Computed values

| compound | symmetry | method | remark | result |
|---|---|---|---|---|
| In2AlP2As | I-4m2, #119 | r2SCAN meta-GGA | - | hole eff. mass (directional harmonic avg.) 0.208 m_0 |
| CsRbTe | F-43m, #216 | r2SCAN meta-GGA | - | hole eff. mass (directional harmonic avg.) 2.245 m_0 |
| CaCdSi2N4 | I-4, #82 | r2SCAN meta-GGA | - | hole eff. mass (directional harmonic avg.) 1.249 m_0 |
| AgMg2GaSe4 | I-42m, #121 | r2SCAN meta-GGA | doubtful | hole eff. mass (directional harmonic avg.) 0.591 m_0 |
| Sr2PtO4 | Imma | MVS | - | hole eff. mass (directional harmonic avg.) 1.795 m_0 |
| SrCaAsBr | R3m | r2SCAN meta-GGA | - | hole eff. mass (directional harmonic avg.) 0.679 m_0 |
| Ba4H4ICl3 | I4mm, #107 | DFT (PBEsol) | - | hole eff. mass (directional harmonic avg.) 1.038 m_0; modulus of rigidity (Hill average) 15.34 GPa; Hill Young's modulus EH 39.95 GPa; elastic stiffness constant C11 63.31 GPa; elastic stiffness constant C12 20.94 GPa |
| CdTa2O6 | C2/m, #12 | vdW-DF2 | - | hole eff. mass (directional harmonic avg.) 1.375 m_0 |
| Ca3Zn3BiAs2H3 | R3, #146 | WC | - | hole eff. mass (directional harmonic avg.) 0.320 m_0 |
| Ba3S2Se | P-3m1, #164 | r2SCAN meta-GGA | - | hole eff. mass (directional harmonic avg.) 0.675 m_0; modulus of rigidity (Hill average) 24.83 GPa; Hill Young's modulus EH 62.37 GPa; elastic stiffness constant C11 73.67 GPa; elastic stiffness constant C12 23.53 GPa |
| TiSiC2 | R3m | GLLB-SC | doubtful | hole eff. mass (directional harmonic avg.) 1.421 m_0 |
| AgHgPTe4 | Pc, #7 | DFT (PBEsol) | doubtful: the gap is so narrow that the bands may be inverted | hole eff. mass (directional harmonic avg.) 0.103 m_0 |
| LiInF4 | Cmmm, #65 | TASK | - | hole eff. mass (directional harmonic avg.) 1.813 m_0 |
| ordered In0.125Al0.875As0.625Sb0.375 | R3m, #160 | r2SCAN meta-GGA | - | hole eff. mass (directional harmonic avg.) 0.232 m_0 |
| ordered Sr0.5Ca0.5I0.75Br1.25 | Cm, #8 | r2SCAN meta-GGA | - | hole eff. mass (directional harmonic avg.) 1.012 m_0 |
| Al3As2Sb | Imm2, #44 | DFT (PBEsol) | doubtful | hole eff. mass (directional harmonic avg.) 0.216 m_0 |